Calculated properties

RPBE//r2SCAN+rVV10 predicts that the etch step (*O)2SiF2 + HF(g) + HF(g) → (*O)SiF3 + *OH + HF(g) (HF breaking the Si-O back bond, with a second HF as the proton's relay; once the site has reacted with 2 HF) on bare α-quartz SiO2(0001) closed by siloxane bridges (A_cell = 1.44 nm²) (remark: r2SCAN+rVV10 missed its lab check on barriers) has an activation barrier relative to the adsorbed reactants of 0.96 eV, a barrier height relative to the separated reactants of 0.75 eV and a reverse barrier from the adsorbed products of 0.94 eV.

rev-vdW-DF2//r2SCAN+rVV10 gives the etch step *SnF + *O + HF(g) + H2O(g) → *SnF-F + *O-H + H2O(g), where F is shared with Sn and Sn (HF splitting its H-F bond over SnF and O, with H2O as the proton's relay) on rutile SnO2(110) after surface fluorination to a terminal F coverage of 4.7/nm² and a bridging F coverage of 4.7/nm² (1.29 nm² slab cell) (remark: not checked against measurements; a barrierless path may exist; a higher saddle may lie on the way; sensitive to the slab's thickness; the products lie above the transition state; the saddle covers only a later part of the step) an Ea from the initial state of the path of 0.17 eV and a TS energy relative to separated reactants of -0.88 eV.